Simulation summary

We ran HSE06 on r2SCAN geometries on a Zn atom (bonded to 4 O; 2.90 Å from the defect) at interstitial H (charge -1; as a hydroxyl; nearest metals Zn at 2.4 Å, Ga at 2.5 Å, Ga at 2.7 Å, Zn at 2.9 Å and Zn at 2.9 Å) in amorphous InGaZnO4 (remark: such values missed their lab check; a learned potential made the glass; it may ionize in a larger cell; metals trap two of the electrons, and in HSE06 such forms are almost never as stable as charge +1) and found that its C_Q (e²qQ/h) of ⁶⁷Zn is 27.0 MHz.